Calculations on V2IBr5 (P1) with r2SCAN+U+rVV10 yield a formation energy per atom of -0.94 eV/atom.
Calculations on SrIr2Al9 (P6/mmm) with DFT (r2SCAN) yield a Bader partial charge averaged over Sr sites of 1.40 e, a Bader partial charge averaged over Ir sites of -5.78 e and a Bader partial charge averaged over Al sites of 1.13 e.
With DFT (r2SCAN), we obtain for Hf5Co4Pd (P4/mmm) a mean Bader atomic volume of hafnium of 14.2 Å^3, a mean Bader atomic volume of cobalt of 17.8 Å^3 and a mean Bader atomic volume of palladium of 21.5 Å^3.
With DFT (r2SCAN), we obtain for Y2CuB2 (Cmmm) a formation energy per atom of -0.39 eV/atom.